Crystal	Case	Theory	Result
first transition state in the aqueous oxidation of the Si-Si bond of SiF3-SiH2CH3 (a cluster model of carbon-doped silicon) by peracetic acid	3 further explicit waters, etchant at 1 mol/L, multistep oxidation; at this point: Si-O forms and H transfer	ωB97M-V/SMD//B3LYP-D4	Si–Si(leaving group) Wiberg bond index 0.91; q_IAO(central Si) 1.62 e; IAO charge on the leaving Si 0.56 e; Wiberg bond order of the Si–O bond being formed 0.28
the second transition state in the aqueous cleavage of the Si-Si bond of SiF3-Si(SiH3)(GeH3)2 (a cluster model of SiGe) by F⁻	3 further explicit waters, etchant at 1 mol/L, associative path; at this point: Si-O forms	ωB97M-V/SMD//B3LYP-D4	Si–Si(leaving group) Wiberg bond index 0.83; q_IAO(central Si) 1.72 e; IAO charge on the leaving Si -0.15 e; Wiberg bond order of the Si–O bond being formed 0.11
second transition state in the aqueous oxidation of the Si-Si bond of Si(OH)2-Si on an edge of a ten-atom cage cut from silicon and capped with H, as on a (100) face (a cluster model of silicon) by H2O2 with F⁻	3 further explicit waters, etchant at 1 mol/L, its parts already together, multistep oxidation; at this point: Si-Si breaks	ωB97M-V/SMD//B3LYP-D4	Si–Si(leaving group) Wiberg bond index 0.10; q_IAO(central Si) 1.58 e; IAO charge on the leaving Si -0.42 e
first transition state in the aqueous cleavage of the Si-Si bond of SiH-Si at a corner of a ten-atom cage cut from silicon and capped with H, as on a (111) face (a cluster model of silicon) by water (helped by NH3)	3 further explicit waters, etchant at 1 mol/L, direct path with no adduct; at this point: Si-O forms, Si-Si breaks and H transfer	ωB97M-V/SMD//B3LYP-D4	Si–Si(leaving group) Wiberg bond index 0.73; q_IAO(central Si) 0.35 e; IAO charge on the leaving Si 0.03 e; Wiberg bond order of the Si–O bond being formed 0.32
first transition state in the aqueous cleavage of the Si-Si bond of Si(OH)3-SiH2BH3⁻ (a cluster model of boron-doped silicon) by water	3 further explicit waters, in pure water, associative path; at this point: Si-O forms and 2 H transfers	ωB97M-V/SMD//B3LYP-D4	Si–Si(leaving group) Wiberg bond index 0.87; q_IAO(central Si) 1.50 e; IAO charge on the leaving Si 0.20 e; Wiberg bond order of the Si–O bond being formed 0.45
the third transition state in the aqueous oxidation of the Si-Si bond of Si(OH)3-SiH2OH (a cluster model of silicon) by H2O2	3 further explicit waters, etchant at 1 mol/L, multistep oxidation; at this point: Si-O forms, Si-Si breaks, O-O breaks and 2 H transfers	ωB97M-V/SMD//B3LYP-D4	Si–Si(leaving group) Wiberg bond index 0.61; q_IAO(central Si) 1.58 e; IAO charge on the leaving Si 0.79 e
the first transition state in the aqueous cleavage of the Si-Si bond of Si(SiH3)3-SiH3 (a cluster model of silicon) by OH⁻	3 further explicit waters, etchant at 1 mol/L, associative path; at this point: Si-O forms	ωB97M-V/SMD//B3LYP-D4	Si–Si(leaving group) Wiberg bond index 0.83; q_IAO(central Si) 0.10 e; IAO charge on the leaving Si 0.20 e; Wiberg bond order of the Si–O bond being formed 0.23
the intermediate in the aqueous cleavage of the Si-Si bond of Si(OH)-Si at a corner of a ten-atom cage cut from silicon and capped with H, as on a (111) face (a cluster model of silicon) by water (helped by NH3)	3 further explicit waters, etchant at 1 mol/L, direct path with no adduct; at this point: with the bond broken and a new group on the center	ωB97M-V/SMD//B3LYP-D4	Si–Si(leaving group) Wiberg bond index 0.22; q_IAO(central Si) 0.98 e; IAO charge on the leaving Si -0.28 e
the first transition state in the aqueous cleavage of the Si-Si bond of SiH(OSiH3)(SiH3)-SiH3 (a cluster model of silicon's native oxide) by NH2O⁻	3 further explicit waters, etchant at 1 mol/L, associative path; at this point: Si-O forms and H transfer	ωB97M-V/SMD//B3LYP-D4	Si–Si(leaving group) Wiberg bond index 0.96; q_IAO(central Si) 0.67 e; IAO charge on the leaving Si 0.35 e; Wiberg bond order of the Si–O bond being formed 0.12
first TS in water-mediated Si-Si bond cleavage of the silicon cluster SiH(SiH3)2-SiH3 in aqueous solution	6 further explicit waters, in pure water, associative path; at this point: Si-O forms and 2 H transfers	ωB97M-V/SMD//B3LYP-D4	Si–Si(leaving group) Wiberg bond index 0.97; q_IAO(central Si) 0.23 e; IAO charge on the leaving Si 0.37 e; Wiberg bond order of the Si–O bond being formed 0.32
first transition state in the aqueous cleavage of the Si-Si bond of Si(SiH3)2F-SiH3 (a cluster model of silicon) by water (helped by H3PO4)	3 further explicit waters, etchant at 1 mol/L, associative path; at this point: Si-O forms and 2 H transfers	ωB97M-V/SMD//B3LYP-D4	Si–Si(leaving group) Wiberg bond index 0.95; q_IAO(central Si) 0.55 e; IAO charge on the leaving Si 0.37 e; Wiberg bond order of the Si–O bond being formed 0.48